Calculated properties

At the r²SCAN ΔSCF on r²SCAN+rVV10 geometries level, a Cl atom (bonded to Ta, and to Al of the surface; one of 4 alike) of intact adsorbed TaCl5 on bare (101̄0) face of AlN (at a coverage of 1.08/nm²) (remark: not checked against measurements; partly dissociated, with a bond stretched by over 18%; at best metastable, as a reacted form is lower) shows a ΔBE Cl 2p3/2 vs. gaseous TaCl₅ reference averaged over 5 Cl atoms bonded to Ta of -1.78 eV, an initial-state part of the Cl 2p3/2 BE shift, referenced to Cl bonded to Ta in gaseous TaCl₅, mean over 5 such atoms of -0.67 eV and a core-hole screening (final-state) term of the Cl 2p3/2 shift relative to Cl bonded to Ta in gaseous TaCl₅, a 5-atom average of -1.11 eV. According to RPBE on rescaled r²SCAN geometries, a freestanding [001]-oriented nanowire, 0.77 nm in diameter, of tetragonal Pt₂Si [I4/mmm, No. 139] (wire stoichiometry Pt₁₂Si₆, 18 atoms in the 1D unit cell, temperature 300 K, axial current flow) (remark: not checked against measurements; run without spin, though it may be magnetic) has a ballistic conductance Gb of 3.51 G₀, a G_ballistic/A of 0.568 ×10¹⁵ S/m², a ballistic conductance per area normalized to the bulk value of 0.586 and a σ/σ_bulk in the constant relaxation time approximation with τ = τ_bulk of 0.125. According to PBEsol ΔSCF on r²SCAN+rVV10 geometries, a C atom (in C2H6N; bonded to 3 H and N; one of 2 alike) of reacted Ta(NMe2)5 (split into C8H24N4Ta (on Ru) and C2H6N (on Ru)) on bare (0001)-oriented ruthenium surface (at a coverage of 0.99/nm²) (remark: not checked against measurements; other products may be lower) has a C 1s XPS chemical shift vs. C bonded to 3 H and N in gas-phase Ta[N(CH3)2]5 (adsorbate-free surface work function added) of -0.19 eV. According to binary-encounter-Bethe (BEB) theory on G0W0 levels//ωB97X-D3(BJ), gaseous AlH(NEtMe2) (name: (ethyldimethylamine)hydridoaluminium) (remark: not checked against measurements) has a total electron ionization cross section at 50 eV of 18.5 Å², a total electron ionization cross section at 70 eV of 18.9 Å², a total electron ionization cross section at 100 eV of 17.9 Å², a total electron ionization cross section at 200 eV of 13.6 Å², a total electron ionization cross section at 500 eV of 7.79 Å² and a total electron ionization cross section at 1000 eV of 4.67 Å². According to r²SCAN+rVV10, an I atom (bonded to Hf of the surface) of intact adsorbed SiI4 on hydroxylated monoclinic HfO2(-111), with 2.3 terminal OH and 2.3 bridging OH per nm² (coverage 0.76 per nm²) (remark: partly dissociated, with a bond stretched by over 18%; at best metastable, as a reacted form is lower) has an I(adsorbate)-Hf(surface) bond distance of 3.11 Å and a perpendicular height above the outermost heavy atom of the adsorbate-free substrate of 1.5 Å. At the hybrid DFT (HSE06) level, Cr_Al in sapphire (Al₂O₃) (charge +1, spin 1, about C1 symmetry, nucleus: Al with 6 O at 1.83 to 2.02 Å, 2.83 Å from the atom with the most spin) shows a N↑ − N↓ in the atom's Voronoi cell of 0.001 electrons and a s-orbital spin population in the atom's PAW sphere of 0.001 electrons. At the DD-r²SCAN level, the V_C–V_C complex in diamond (C) (total magnetic moment 0 μB for q = +2 and 1 μB for q = +1) (remark: such values missed their lab check) shows an emission linewidth at 0 K for electron capture by the +2 charge state of 0.22 eV. At the LAK ΔSCF on r²SCAN geometries level, a Ga atom (with a share of the trapped electrons; neighbours O at 1.84, 1.91 and 1.97 Å; nearest metal Ga at 2.48 Å; 2.69 Å from the defect) at interstitial H (charge -1; as a hydroxyl; nearest metals Ga at 2.4 Å, Ga at 2.5 Å, Ga at 2.5 Å, Ga at 2.7 Å and Ga at 2.9 Å) in amorphous Ga-Zn oxide (Ga:Zn = 5:1) (remark: not checked against measurements; a learned potential made the glass; metals trap two of the electrons; includes a lasting rearrangement of the glass; without the cell's charged background, about 0.2 eV higher per unit of positive charge) shows an EB(Ga 2p) − ⟨EB(Ga 2p, defect-free film)⟩ of -0.29 eV.